monoclinic AlGaMg₂O₈Sc₂ in Pm, no. 6, +0.8% uniaxial strain parallel to [100] / PET-OMat-S (machine-learned potential) / ΔE vs. the undeformed cell: 0.409 meV atom⁻¹ / stress along the uniaxial loading direction (positive for tension): 1.432 GPa
orthorhombic O₅Ta₂ in Pbam, no. 55, under +3.38% shear between [010] and [100] / PET-OMat-S (machine-learned potential) / ΔE vs. the undeformed cell: 1.387 meV atom⁻¹ / shearing stress: 0.684 GPa
cubic O₃W in Pm3̄m, no. 221, +1% biaxial strain parallel to (001) / PET-OMat-S (machine-learned potential) / ΔE vs. the undeformed cell: 5.371 meV atom⁻¹ / mean biaxial stress (tension positive): 5.858 GPa
PdNiGe2 in Pmn21, +2.25% biaxial strain in the (001) plane / SevenNet-l3i5 (machine-learned potential) / ΔE vs. the undeformed cell: 5.353 meV atom⁻¹ / mean biaxial stress (tension positive): 2.513 GPa